Q: What does r2SCAN+rVV10 with HSE06 band edges give for P-3m1 MgAl2C2(10-11) on Pnma Sr2Si(001)?
A: The VBM of MgAl2C2 relative to Sr2Si is -0.40 eV and the CBM of MgAl2C2 relative to Sr2Si is 1.34 eV.

Task: estimate the r2SCAN+rVV10 with HSE06 band edges result for Cm InGa3N4(010) [wurtzite (11-20)] on Fm-3m BaTe(100).
Answer: VBM of InGa3N4 relative to BaTe -1.01 eV and CBM of InGa3N4 relative to BaTe -0.87 eV

Q: What does r2SCAN+rVV10 give for ZnSiAs2 (101) deposited on CuAlSe2 (101), lattice match 2 (remark: this method missed its lab check)?
A: The VBM of ZnSiAs2 relative to CuAlSe2 is 0.55 eV and the CBM of ZnSiAs2 relative to CuAlSe2 is 0.36 eV.

Task: estimate the r2SCAN+rVV10 with HSE06 band edges result for YTaO4 (001) deposited on Zn2PN3 (100).
Answer: VBM of YTaO4 relative to Zn2PN3 -1.22 eV and CBM of YTaO4 relative to Zn2PN3 0.20 eV